DFT results

Within PET-OMAD-S (machine-learned potential), a sheet of SbInSe2Te (+2% biaxial strain in its plane) is found to have a frequency of the lowest Γ-point optical mode (negative values denote imaginary frequencies) of 26.17 1/cm.
Within PBEsol+SOC, Si$_2$CGe (P-4m2) is found to have an electronic DOS in a window of about ±0.2 eV centered on the Fermi energy of 0.131 states/eV per atom.